Computed values

Formula & System & Method & Remark & Result \\
\hline
reaction Al(iPr-amd)(C2H5)2* → Al(C2H5)2* + iPr-amd* on Al/Cu-terminated θ-CuAl2(101) & iPr-amd: N,N'-diisopropylacetamidinate & RPBE//rev-vdW-DF2 & - & transition-state energy referenced to the vapor-phase reactant 1.20 eV \\
the reaction Rh(MeCp)(chd)* → Rh(cyclo[CH2CHCHCHCHCH])(MeCp)* + H* on Rh(111) precovered with 7.6 O per nm² & 1.57 nm² cell, chd: 1,3-cyclohexadiene & rev-vdW-DF2 & this method missed its lab check on clean surfaces' barriers; the layer has a lower arrangement that the search missed; the layer rearranges into a higher form than its reference, and a lower one may exist; the search may have missed a lower arrangement of the layer; any barrier to entering the layer is left out & transition-state energy referenced to the vapor-phase reactant -0.54 eV \\
Mo(PF3)6(ads) → Mo(PF3)5(ads) + PF3(ads) on Si-terminated MoSi2(112) (tetragonal phase) precovered with 3.6×10¹⁴ I atoms/cm² & 1.65 nm² cell & RPBE//rev-vdW-DF2 & the surface itself rearranges; only an estimate, as no saddle converged & transition-state energy referenced to the vapor-phase reactant 5.62 eV; ΔΔE_TS (covered − clean, each vs. gas phase) 3.65 eV \\
HI(a) → H(a) + I(a) on the Ir(111) surface predosed with chlorine to a coverage of 7.8 atoms/nm² & 1.03 nm² cell & r2SCAN+rVV10//rev-vdW-DF2 & the same calculation in rev-vdW-DF2 missed its lab check on clean surfaces' barriers; the search may have missed a lower arrangement of the layer; any barrier to entering the layer is left out & transition-state energy referenced to the vapor-phase reactant -0.20 eV \\
surface reaction MoI4_ads → MoI3_ads + I_ads on Mo(110) with 10.7 × 10¹⁴ cm⁻² of preadsorbed H & 1.12 nm² cell & r2SCAN+rVV10//rev-vdW-DF2 & the same calculation in rev-vdW-DF2 missed its lab check on clean surfaces' barriers; the barrier may be too high, as the path starts above the reactants' lowest state; any barrier to entering the layer is left out & transition-state energy referenced to the vapor-phase reactant -5.01 eV \\
CH3OH(ads) → CH2OH(ads) + H(ads) on Ru(0001) with 1.3 nm⁻² of preadsorbed 2,4-dimethylpentadienyl & 1.59 nm² cell, dmpd: 2,4-dimethylpentadienyl & RPBE//rev-vdW-DF2 & any barrier to entering the layer is left out & transition-state energy referenced to the vapor-phase reactant 0.92 eV \\
SiH2I2(ads) → SiHI2(ads) + H(ads) on Si-terminated tetragonal WSi2(112), CH-precovered at 6.4 nm⁻² & 1.24 nm² cell & optB88-vdW//rev-vdW-DF2 & the same calculation in rev-vdW-DF2 missed its lab check on clean surfaces' barriers; the surface itself rearranges; the layer rearranges into a higher form than its reference, and a lower one may exist; any barrier to entering the layer is left out; the saddle is mainly another motion than the bond's breaking & transition-state energy referenced to the vapor-phase reactant -0.05 eV \\
surface reaction SiHCl3* → SiCl3* + H* over CoSi(100) (Co/Si termination) at an iPr-amd coverage of 1.3 per nm² & 1.56 nm² cell, iPr-amd: N,N'-diisopropylacetamidinate & rev-vdW-DF2 & this method missed its lab check on clean surfaces' barriers; any barrier to entering the layer is left out & transition-state energy referenced to the vapor-phase reactant -0.06 eV \\
the reaction Ni(CH2CHCH2)(Cp)* → Ni(CH2CHCH)(Cp)* + H* on Ni/Si-terminated NiSi(111) precovered with 2.6 N(CH3)2 per nm² & 1.16 nm² cell & optB88-vdW//rev-vdW-DF2 & the same calculation in rev-vdW-DF2 missed its lab check on clean surfaces' barriers; the layer rearranges into a higher form than its reference, and a lower one may exist; the barrier may be too low, as DFT didn't follow the whole path; any barrier to entering the layer is left out & transition-state energy referenced to the vapor-phase reactant -0.19 eV \\
reaction NH3* → NH2* + H* on Ru/Si-terminated CsCl-type RuSi(110) precovered with 6.2 N per nm² & 0.97 nm² cell & r2SCAN+rVV10//rev-vdW-DF2 & the same calculation in rev-vdW-DF2 missed its lab check on clean surfaces' barriers; the surface itself rearranges; any barrier to entering the layer is left out & transition-state energy referenced to the vapor-phase reactant 0.08 eV \\
H loss from Si3H8* to give SiH3SiHSiH3* and H* on the Si-terminated (110) facet of Mo3Si already carrying 7.4 Br adatoms per nm² & 1.35 nm² cell & RPBE//rev-vdW-DF2 & the saddle has no imaginary mode on a rigid slab & transition-state energy referenced to the vapor-phase reactant 2.52 eV \\